Q: What does r²SCAN give for MgTiTeO6 [No. 163]?
A: The quadrupole coupling size (Ti) is 16.7 MHz, the highest NQR line (Ti) is 3.59 MHz, the field gradient Vzz (Te) is 2.09 ×10²¹ V/m², the field gradient's asymmetry (Te) is 0.00, the field gradient Vzz (O) is 9.53 ×10²¹ V/m² and the field gradient's asymmetry (O) is 0.51.

Q: What does r²SCAN give for Sr2Pt4AlGe3 [P-4m2]?
A: The quadrupole coupling size (Al) is 3.65 MHz and the highest NQR line (Al) is 1.09 MHz.

Task: estimate the r²SCAN result for Li2BaGeS4 [No. 121].
Answer: quadrupole coupling size (Ba) 11.7 MHz, highest NQR line (Ba) 5.83 MHz, field gradient Vzz (Ge) -0.075 ×10²¹ V/m², field gradient's asymmetry (Ge) 0.00, quadrupole coupling size (Ge) 0.355 MHz and highest NQR line (Ge) 0.059 MHz

Q: What does r²SCAN give for RbNaReH9 [No. 62]?
A: The quadrupole coupling size (Na) is 0.358 MHz, the highest NQR line (Na) is 0.196 MHz, the field gradient Vzz (Re) is -3.43 ×10²¹ V/m², the field gradient's asymmetry (Re) is 0.31, the quadrupole coupling size (Re) is 161 MHz and the highest NQR line (Re) is 47.4 MHz.